| Formula | System | Functional | Remark | Isotropic ²⁷Al hyperfine coupling a [MHz] | Axial ²⁷Al hyperfine coupling b (A∥ = a + 2b) [MHz] |
|---|---|---|---|---|---|
| alpha-alumina | substitutional Zn impurity at the Al site neighboring the Al vacancy, charge -2, spin 1, about C1 symmetry, nucleus: Al with 6 O at 1.80 to 2.06 Å, 1.87 Å from the atom with the most spin | r²SCAN on HSE06 geometries | the isotropic part lacks core polarization | -9.35 | 0.44 |